Calculated properties

HSE06 ΔSCF on r²SCAN+rVV10 geometries gives a C atom (in CO; bonded to O, and to C and Si of the surface) of reacted CO (turned into C2H3O (with CH3 from the slab, on Si)) on amorphous SiO₂ (OSiMe3: 2.1 nm⁻², OH: 2.1 nm⁻²) (at a coverage of 0.69/nm²) (remark: not checked against measurements; one small patch, and a learned potential made the glass; the surface is metastable, as it has a lower form; other products may be lower; less sure, as electrons probably drifted into a level that the hole pulls down) a C 1s binding energy shift relative to C bonded to O in gas-phase CO of -4.75 eV.

r²SCAN ΔSCF on r²SCAN+rVV10 geometries predicts that a Ru atom (bonded to 4 C, and to 2 Si and 2 Ti of the surface) of intact adsorbed RuCp2 on clean C54-TiSi₂(001) (at a coverage of 0.64/nm²) (remark: its lab check passed, but had no case like this; the thin slab distorts; the surface is metastable, as it has a lower form; partly dissociated, with a bond stretched by over 18%; its calibration, in a metal, may not carry over; a bond of the surface opens; less sure for a transition metal in a compound) has a Ru 3d5/2 core-level binding energy relative to EF (calibrated against one experimental peak) of 279.25 eV.

optB88-vdW on rev-vdW-DF2 geometries gives an ordered monolayer of the carboxylic acid C7H6O2 (R-COOH → RCOO* + H*, R = phenyl, H* on a surface anion) on clean β-Ga₂O₃(010) (coverage 1.46 molecules nm⁻², 1 per surface cell) (remark: this kind of calculation missed its lab check; such changes were mostly too negative) a surface-dipole contribution to the work function change on coating (vacuum-level step, no band bending) of -1.49 eV.

CCSD(T)//ωB97X-D3(BJ) predicts that the bimolecular gas-phase abstraction step Cl + B(CH₃)₃ → B(CH₂)(CH₃)₂ + HCl has a ΔHr(T = 298 K) of -27.2 kJ/mol.

DD-r²SCAN gives the H interstitial paired with a monovacancy in C (Fd3̄m, #227) (spin-polarized, total moment 2 μB at charge state -1 and 1 μB at charge state -2) a (2−/−) defect level above the top of the valence band of 4.61 eV and a (2−/−) defect level below the bottom of the conduction band of 0.97 eV.

r²SCAN predicts that a near-interface carbon interstitial in SiO₂/4H-SiC(11̄00) (a-SiO₂, distance to interface 2 = 1.0 Å, q = +2: bonds to 1 C + 3 Si, q = -2: bonds to 1 C + 2 Si) (remark: one site in one model; includes a wider rearrangement of the stack; the defect moves or rebonds away from this site; not converged with the cell's size; the same calculation in HSE06 missed its lab check) has an effective correlation energy U (negative for negative-U behavior), charge state 0 of 3.78 eV.

rev-vdW-DF2//r²SCAN+rVV10 predicts that WCl₅ on freestanding 1L-WSe₂ (coverage 0.66 × 10¹⁴ cm⁻², molecular state) (remark: not checked against measurements; the gap nearly closes, so it's sensitive to the cell and method) has an E_slab+ads − E_slab − E_ads,free of -0.45 eV.

LDA predicts that a 3-layer stack of α-In2Se3-type Ga2Se3 (fourfold side up) in AcBbA BaCcB CbAaC stacking (stacking sequence read from the bottom up, capital letters denote anions) (remark: not checked against measurements; rough, as the gap is nearly or fully closed) has an electrostatic potential difference (vacuum above minus vacuum below) of 2180.0 mV and a 2D electric polarization along the upward surface normal of 19.302 pC/m.

LAK on r²SCAN geometries predicts that an O atom (bonded to 1 In, 1 Ga and 2 Zn; 2.80 Å from the defect) at interstitial H (charge +1; as a hydroxyl; nearest metals Ga at 2.3 Å, Ga at 2.6 Å, In at 2.8 Å, Zn at 2.9 Å and In at 3.0 Å) in amorphous InGaZnO4 (cooled at 3 K/ps) (remark: such values missed their lab check; a learned potential made the glass; includes a lasting rearrangement of the glass) has an electric quadrupole coupling constant C_Q of the O-17 nucleus of 3.01 MHz.

HISS + transition-state theory with a kT/h prefactor predicts that a Si dangling bond (backed by three Si) near the interface of HfO2 on Si(001) (0.6 Å into the Si from interface 1, the upper (001) face of Si against HfO2, total charge 0, reaction: Si• + HCl → Si-Cl + H) (remark: one path at one site in one model; the bonds that change differ from those named; the released atom ends up bonded, not free; not checked against measurements) has a log10 kr (s⁻¹, ZPE-corrected, T = 125 °C) of -7.2 and a log10 kr (s⁻¹, ZPE-corrected, T = 400 °C) of 1.3.

DD-PBE0 on HSE06 geometries gives S on N's site next to a vacancy of Al in wurtzite AlN (P63mc) (charge 0, spin 1, about Cs symmetry) a combined contribution of all aluminum atoms to the net spin magnetisation of 0.04 electrons, a combined contribution of all nitrogen atoms to the net spin magnetisation of 1.87 electrons and a combined contribution of all sulfur atoms to the net spin magnetisation of 0.09 electrons.

r²SCAN+rVV10 gives a Sb adatom on Nb(110) (remark: not checked against measurements) an adsorption energy relative to the free atom (negative = bound) of -4.577 eV.